| Crystal | Space group | Method | R(450 nm) [%] | R(550 nm) [%] | R(633 nm) [%] | R(650 nm) [%] |
|---|---|---|---|---|---|---|
| VWAl | Cmcm, no. 63 | r²SCAN | 53 | 56 | 57 | 57 |